cyclo[CH2CH2CH2CH2CH2]* → cyclo[CH2CH2CH2CH2CH]* + H* on the Al/Cu-terminated η2-CuAl(001) surface (axes b < c < a)
functional: rev-vdW-DF2
remark: this method missed its lab check
activation barrier relative to the adsorbed reactant: 1.25 eV
energy of the activated complex relative to the reactant in the gas phase: 0.84 eV

the reaction Mo(NH3)P(PF3)2* → Mo(NH3)P(PF3)* + PF3* on Mo/N-terminated β-Mo2N(001)
functional: RPBE//rev-vdW-DF2
remark: only an estimate, as no saddle converged
activation barrier relative to the adsorbed reactant: 1.33 eV